DFT results

MnCo3Ga4(1 1 1) slab (P4/mmm)
functional: r²SCAN
surface energy: 1.6 J/m2

Sr3Ni2H9(10-11) slab (P-3m1)
functional: r²SCAN
surface energy: 0.6 J/m2

Cr6Co3NiSi2C2(1 0 0) slab (Pmm2)
functional: r²SCAN
surface energy: 1.9 J/m2

MgCdAs8 (P-1), (110) surface
functional: r²SCAN+rVV10
surface energy: 0.7 J/m2

Li2Hf2IrPtAlSn(1 0 1) slab (I212121)
functional: r²SCAN
surface energy: 1.8 J/m2

TaNb3Be4B4(1 0 0) slab (Pmm2)
functional: r²SCAN
surface energy: 3.9 J/m2

CdBr2Cl3(0 1 1) slab (P1)
functional: r²SCAN+rVV10
surface energy: 0.2 J/m2

Au2ZnGa3(1 0 1) slab (P4/nmm)
functional: r²SCAN
surface energy: 0.8 J/m2

GaSn3Sb(3 1 0) slab (C2/m)
functional: r²SCAN+rVV10
surface energy: 0.7 J/m2

Cd3InCr8AsSe3S12(0 0 1) slab (Pm)
functional: r²SCAN
surface energy: 0.7 J/m2

CoMn2Br6(1 0 3) slab (Pnnm)
functional: r²SCAN+rVV10
surface energy: 0.3 J/m2

RbBC7(0001) slab (P-6m2)
functional: r²SCAN+rVV10
surface energy: 0.5 J/m2

HfTiMnNiSi2(11-20) slab (P31m)
functional: r²SCAN+rVV10
surface energy: 2.5 J/m2

Hf6WSb2 (P-62m), (21-30) surface
functional: r²SCAN
surface energy: 1.6 J/m2

o'-P2O5(1 0 0) slab
functional: r²SCAN+rVV10
surface energy: 0.4 J/m2

Mn2IrPtAlSi(2 0 1) slab (P21/m)
functional: r²SCAN
surface energy: 1.7 J/m2

HgSnGeAs2(1 0 3) slab (Imma)
functional: r²SCAN+rVV10
surface energy: 0.5 J/m2

spinel Ni2GeO4(3 1 1) slab
functional: r²SCAN+U
surface energy: 1.8 J/m2

Mn2Co4SiAs(1 1 0) slab (P21/m)
functional: r²SCAN
surface energy: 1.3 J/m2

Hf2Si(1 0 2) slab (Pnma)
functional: r²SCAN
surface energy: 2.1 J/m2

Nb8Mn12Be3Al(1 1 -1) slab (P2/m)
functional: r²SCAN
surface energy: 2.4 J/m2

Mn2GeC(20-23) slab (P63/mmc)
functional: r²SCAN
surface energy: 1.4 J/m2

Cs3TlI4(01-15) slab (R-3m)
functional: r²SCAN
surface energy: 0.1 J/m2

FeCoB(0 3 1) slab (Fmmm)
functional: GGA-PBEsol
surface energy: 3.2 J/m2

Zr2Nb4Mn7(10-17) slab (R-3m), no spin
functional: GGA-PBEsol
surface energy: 2.9 J/m2

LiTh3SbO5(1 0 4) slab (P4/nmm)
functional: r²SCAN
surface energy: 0.9 J/m2

CoPd(1 0 0) slab (Cmcm)
functional: r²SCAN
surface energy: 1.9 J/m2

Nb2VMn6(0 0 1) slab (Cm)
functional: r²SCAN
surface energy: 2.3 J/m2

ZrB2P2(11-23) slab (P-6m2)
functional: r²SCAN
surface energy: 0.9 J/m2

Sc4As3(1 1 1) slab (P4/nmm)
functional: r²SCAN+rVV10
surface energy: 1.1 J/m2

V2BeP(1 0 -1) slab (P21/m)
functional: r²SCAN
surface energy: 2.6 J/m2

Y2PdAs2(10-10) slab (P63/mmc)
functional: r²SCAN
surface energy: 1.2 J/m2